crystal & space group & system & theory & remark & surface energy [J/m2] \\
\hline
Sr8HfZr7O24 & P-1 & (1-10) surface & r²SCAN & - & 1.38 \\
hexagonal Al$_{3}$BC$_{3}$ & P6$_{3}$/mmc & (0001) surface & r²SCAN & may be polar & 2.13 \\
zincblende SnGe & - & (111) surface & r²SCAN & - & 1.02 \\
orthorhombic ScIrCu & Imma & (001) surface & r²SCAN & - & 1.85 \\
orthorhombic Ti$_{2}$GeSi$_{3}$ & Pmmn & (113) surface & r²SCAN & - & 1.51 \\
Ni2TiSi & P63/mmc & (10-16) surface, no spin & r²SCAN & - & 2.48 \\
hexagonal Ta$_{2}$AuAl$_{3}$ & P6$_{3}$/mmc & (10$\bar{1}$1) surface & r²SCAN & - & 2.13 \\
monoclinic Y$_{6}$GaTe$_{3}$Se$_{2}$ & C2/m & (010) surface & r²SCAN+rVV10 & - & 0.97 \\
C14 W$_{2}$Ni$_{3}$Si & - & (11$\bar{2}$3) surface & r²SCAN & - & 3.21 \\
L10 NiPt & - & (100) surface & r²SCAN & - & 2.26 \\
Ba3Zn3Ga2 & Cmcm & (010) surface & r²SCAN & - & 0.33 \\
orthorhombic La$_{2}$Ni$_{9}$Sb & Cmmm & (021) surface & r²SCAN & - & 1.62 \\
hexagonal WCo$_{3}$ & P$\bar{6}$m2 & (10$\bar{1}$2) surface & r²SCAN & - & 2.23 \\
Zr3Al3C5 & P63/mmc & (0001) surface & r²SCAN & - & 1.78 \\
LuPdGa2 & Cmcm & (010) surface & r²SCAN & - & 1.29 \\
hexagonal UReB$_{3}$ & P6$_{3}$/mmc & (10$\bar{1}$3) surface & r²SCAN & - & 3.01 \\
tetragonal V$_{2}$SiO$_{5}$ & I4$_{1}$/amd & (102) surface & r²SCAN & may be polar & 1.66 \\
Cu2HgGeSe2S2 & C2 & (100) surface & r²SCAN & - & 0.33 \\
arsenopyrite-type rhodium diantimonide & - & (100) surface & r²SCAN & - & 0.92 \\
hexagonal LaCuSi & P6$_{3}$/mmc & (10$\bar{1}$3) surface & PBEsol & - & 1.24 \\
KBaAsO4 & Pnma & (001) surface & r²SCAN+rVV10 & - & 0.70 \\
orthorhombic BaAgIn$_{4}$ & Cmcm & (150) surface & r²SCAN & - & 0.56 \\
orthorhombic La$_{2}$SnO$_{5}$ & Pnma & (110) surface & r²SCAN & - & 0.90 \\
rhombohedral TlBi$_{2}$Se$_{4}$ & R$\bar{3}$m & (0001) surface & r²SCAN+rVV10 & - & 0.17 \\
monoclinic VSiO$_{3}$ & C2/c & (110) surface & r²SCAN & - & 1.32 \\
half-Heusler yttrium platinum antimonide & - & (110) surface & r²SCAN+rVV10 & - & 1.45 \\
anti-Th3P4-type Gd$_{4}$Sb$_{3}$ & - & (100) surface & r²SCAN+rVV10 & - & 1.10 \\
rhombohedral Ti$_{2}$VMo$_{2}$ & R$\bar{3}$m & (11$\bar{2}$0) surface & PBEsol & - & 2.43 \\
monoclinic Cu$_{2}$Te$_{3}$ & C2/m & (111) surface & optB86b-vdW & - & 0.44 \\
monoclinic La$_{2}$C$_{2}$Te & C2/c & (101) surface & r²SCAN+rVV10 & - & 0.70 \\
cubic Ni$_{7}$Si$_{16}$As & Fm$\bar{3}$m & (111) surface, no spin & r²SCAN & - & 0.70 \\
triclinic Cd$_{8}$Al$_{8}$Sb$_{8}$Te$_{7}$Se & P1 & (2$\bar{1}$5) surface & r²SCAN & - & 0.43 \\